formula & space group & experimental value & method & result \\
\hline
rhombohedral CaZrN$_{2}$ & #166 & - & PET-OMAD, quasi-harmonic to first order (on a structure that the potential relaxed and DFT didn't) & orientationally averaged coefficient of linear thermal expansion α at room temperature from a machine-learned interatomic potential 8.7 10⁻⁶/K; mean linear thermal expansion coefficient from 300 to 1000 K predicted by a machine-learning potential 10.0 10⁻⁶/K; thermodynamic Grüneisen parameter at room temperature computed with a machine-learned interatomic potential 1.68; lattice thermal expansion coefficient (1/a)(da/dT) at room temperature with an ML potential 11.2 10⁻⁶/K; MLIP-predicted axial thermal expansion coefficient α$_{b}$ at room temperature 11.2 10⁻⁶/K; thermal expansion coefficient along the c axis at room temperature from a machine-learned potential 3.9 10⁻⁶/K \\
orthorhombic lead monoselenide (PbSe) & #63 & PbSe (Fm-3m): formation enthalpy = -102.9 kJ/mol (298 K) & r²SCAN+rVV10 & formation energy from the elements -0.63 eV per atom \\